r2SCAN meta-GGA run on EuFe4Al8 [I4/mmm, #139] finished: μ_0M = 0.055 T, P(E_F) = -52 %
r2SCAN meta-GGA run on Ce4TiO4S4 [C2/m, #12] finished: μ_0M = 0.18 T, P(E_F) = 100 %